We ran r2SCAN meta-GGA on As1 Fr1 Na2 S4 (No. 121) and found that its directional harmonic mean hole mass ⟨1/m$_h$*⟩⁻¹ is 1.427 m_e.
When a germanium-for-gallium substitution in Ga1 Si1 Te4 (No. 82) (1 in 8) is calculated with r2SCAN+SOC (remark: doubtful: it includes the strain energy of another functional's geometry), the energy of substitution is 0.5 eV.
We ran GAM on wolframite nickel(II) tungstate (remark: not the ground state) and found that its calculated energy gap between occupied and unoccupied states is 0.476 eV.
When Co1 Fe1 Ni4 (No. 25) is calculated with DFT (PBEsol), the formation energy is 0.0 eV/atom.
When the (100) face of Au1 Ga1 Mg2 Sr1 (No. 107) (6.6 Å film) is calculated with r2SCAN meta-GGA, the WF is 3.3 eV.
We ran r2SCAN meta-GGA on a sulfur-for-arsenic substitution (next to 3 Al and 1 In) in ordered In$_{0.5}$Al$_{0.5}$P$_{0.75}$As$_{0.25}$ (No. 160) (1 in 6) and found that its calculated max. energy gap near E$_F$ is 0.987 eV and its calculated energy gap between occupied and unoccupied states is 0.000 eV.
When Sr5Ga2Bi (I4/mcm) is calculated with DFT-LDA, the DOS near E$_F$ (about ±0.4 eV) is 0.826 states/eV per atom.
When alpha-VIr is calculated with DFT-LDA, the DOS near E$_F$ (about ±0.4 eV) is 0.770 states/eV per atom.
We ran SOGGA on a cesium-for-barium substitution (12-fold site) in Ba3 O9 Sr1 Ta2 (No. 164) (11.1% Cs) and found that its net magnetic moment of the simulation cell (spin only) is 0.998 Bohr magnetons and its maximum local spin moment is 0.093 Bohr magnetons.
We ran DFT (PBEsol) on ordered Cs$_{0.5}$Rb$_{1.5}$PdSe$_2$ (No. 8) and found that its v$_L$ (polycrystal) is 3.000 km s⁻¹, its v$_t$ (polycrystal) is 1.591 km s⁻¹ and its Debye characteristic temperature from elastic data is 171.7 K.
We ran BEEF-vdW on C1 Ge3 Si2 (No. 156) and found that its DOS near E$_F$ (about ±0.4 eV) is 0.098 states/eV per atom.
We ran vdW-DF-C09 on the (110) surface of Pd2Au3CuSn6 (C2/m) (4.1 Å film) (remark: doubtful: it includes the strain energy of another functional's geometry) and found that its surface energy per unit area is 1.0 J/m2.
When a neutral Ir vacancy (site 2 of 3) in Y2Ir4GeSi3 (P-4m2) (30-atom cell) is calculated with r2SCAN meta-GGA, the DOS near E$_F$ (about ±0.4 eV) is 0.460 states/eV per atom.
We ran HSE06 hybrid DFT on the (101) face of Ni4 Rh5 (No. 139) (9.9 Å film) and found that its calculated band gap E$_g$ is 0.0 eV.
When a silicon-for-germanium substitution in Ge1 Pd1 S3 (No. 12) (1 in 6) is calculated with r2SCAN+rVV10, the energy of substitution is -1.0 eV.
We ran vdW-DF on the (010) surface of SrMgZn2F8 (Cmmm) (7.0 Å film) and found that its calculated direct gap E$_g$,dir is 5.198 eV.
When a neutral Pd-on-Hf antisite in HfFe4Pd (F-43m) (24-atom cell, from the pure elements) is calculated with r2SCAN+rVV10 (remark: doubtful: it includes the strain energy of another functional's geometry), the formation energy E$_f$ is 1.4 eV.
When Ge1 Si7 Ta1 W3 (No. 99) is calculated with SevenNet-l3i5 (machine-learned potential), the G$_H$ is 93.17 GPa, the Young's modulus E in the Hill approximation is 244.1 GPa, the elastic constant C$_{11}$ is 358.5 GPa, the elastic constant C$_{12}$ is 142.9 GPa, the elastic constant C$_{13}$ is 119.7 GPa and the elastic constant C$_{33}$ is 448.1 GPa.
When Co3RhNi4Cu6 (Pm) is calculated with DFT (PBEsol), the DOS near E$_F$ (about ±0.4 eV) is 0.965 states/eV per atom, the spin polarisation near the Fermi level is -51.56 %, the maximum local spin moment is 1.594 Bohr magnetons and the ΔH$_{mix}$ relative to Co$_2$Ni$_2$Cu$_3$ (R-3m) and Rh$_2$Ni$_2$Cu$_3$ (R-3m) is 1.366 meV/atom.
We ran HSE06 hybrid DFT on a palladium-for-rhodium substitution in Pu1 Rh2 (No. 227) (1 in 16) (remark: doubtful: the cells may be in different spin or electronic states, so their differences needn't come from the stated change) and found that its DOS near E$_F$ (about ±0.4 eV) is 0.461 states/eV per atom, its spin polarisation near the Fermi level is 23.94 %, its net magnetic moment of the simulation cell (spin only) is 40.07 Bohr magnetons and its maximum local spin moment is 4.879 Bohr magnetons.
When a chromium-for-bismuth substitution in trirutile MgBi$_2$O$_6$ (1 in 8) is calculated with r2SCAN meta-GGA (remark: doubtful), the energy of substitution is -2.2 eV.
We ran r2SCAN+D3(BJ)-ATM on In1 N6 Sc2 Y3 (No. 65) and found that its calculated band gap E$_g$ is 0.8 eV.
When a neutral tantalum antisite on the ruthenium site in Ru2 Ta1 Ti3 (No. 123) (24-atom cell, from the pure elements) is calculated with OFR2 (remark: doubtful: it includes the strain energy of another functional's geometry), the formation energy E$_f$ is 2.3 eV.
We ran SG4 on Ba2Cu2O3 (C2/m) and found that its minimum optical phonon frequency ω$_{min}$ at the Γ point (imaginary modes negative) is 50.74 cm^-1, its average high-frequency dielectric constant is 4.666 and its static refractive index n(0) averaged over directions is 2.160.
We ran r2SCAN+rVV10 on Rh1 Ta1 (No. 51) and found that its DOS near E$_F$ (about ±0.4 eV) is 0.781 states/eV per atom.
When the (110) face of Bi2 Ni3 Te2 (No. 12) (11.3 Å film) is calculated with r2SCAN meta-GGA, the surface energy per unit area is 0.5 J/m2.
When ordered BaSrHf0.5Ti0.5S4 (#38) is calculated with MACE-MPA-0 (machine-learned potential) (remark: doubtful: the cell and its end members may not have kept one structure), the ΔH$_{mix}$ relative to BaSrTiS$_4$ (I4mm) and BaSrHfS$_4$ (I4mm) is -3.007 meV/atom.
We ran r2SCAN meta-GGA on a lead-for-aluminum substitution (next to 4 Cu) in Al5 Co1 Cu3 (No. 5) (1 in 20) (remark: doubtful) and found that its net magnetic moment of the simulation cell (spin only) is 6.506 Bohr magnetons.
When Al1 Sn1 Ti6 (No. 164) is calculated with r2SCAN meta-GGA, the formation energy is -0.3 eV/atom.
We ran HSE06 hybrid DFT on a nitrogen-for-oxygen substitution (site 2 of 3) in Ag1 In1 O8 Se2 (No. 12) (1 in 32) and found that its energy of substitution is 4.7 eV.
We ran SCAN+rVV10 on Al3 La2 Pt4 Si1 (No. 115) and found that its DOS near E$_F$ (about ±0.4 eV) is 0.545 states/eV per atom.
We ran r2SCAN meta-GGA on a fluorine-for-oxygen substitution (site 2 of 3) in Ba1 Cl2 O6 (No. 43) (1 in 24) and found that its net magnetic moment of the simulation cell (spin only) is 1 Bohr magnetons and its maximum local spin moment is 0.235 Bohr magnetons.